As vacancy in the interfacial region between Al2O3 and the In-terminated InAs(001) substrate, depth 2.0 Å into InAs from interface 1 (top cation-terminated InAs(001)/Al2O3 interface), bonded to 4 In by HSE06 hybrid DFT (remark: one site in one model; one charge is only metastable; includes a wider rearrangement of the stack; not converged with the cell's size; this method missed its lab check) → optical (vertical) defect level for charge -2 → -3, referenced to the valence band edge of InAs 1.23 eV, E(q = -3, geometry of q = -2) − E(q = -3, relaxed geometry) 0.10 eV, optical (vertical) defect level for charge -3 → -2, referenced to the valence band edge of InAs 0.92 eV, E(q = -2, geometry of q = -3) − E(q = -2, relaxed geometry) 0.21 eV, mass-weighted displacement ΔQ between charge states -2 and -3 5.7 amu^½ Å